PET-OMat-S (machine-learned potential) predicts that hexagonal ScV₂N₂Br in P6̄m2 has a V/N of 13.3 Å³/atom.
DFT (PBEsol) predicts that trigonal InAlN₂ in P3m1 (on the lattice of InGaN2) (remark: without LO-TO splitting) has a highest Γ-point phonon frequency of 671 1/cm.
DFT (PBEsol) gives rhombohedral BiScO₃ in R3c (remark: doubtful: it includes the strain energy of another functional's geometry) a heat of formation of -2.41 eV atom⁻¹.
WC gives tetragonal Li₂Mg₂CS in P4mm a V/N of 16.1 Å³/atom.
MACE-MPA-0 (machine-learned potential) predicts that orthorhombic ScPb₂NbO₆ in Amm2 (remark: without LO-TO splitting) has a highest Γ-point phonon frequency of 696 1/cm.
DFT (LDA) gives tetragonal Pt₂CuAl in P4/mmm a V/N of 13.3 Å³/atom.
DFT (PBEsol) predicts that HfNb3N4 in Pmm2 (+1.5% biaxial strain in the (010) plane) has a maximum first-shell N–neighbour separation r_max of 2.240 Å and a relative change in the (010) interplanar spacing of -0.815 %.
DFT (PBEsol) predicts that orthorhombic ScInAlN₃ in Imm2 has a V/N of 10.8 Å³/atom.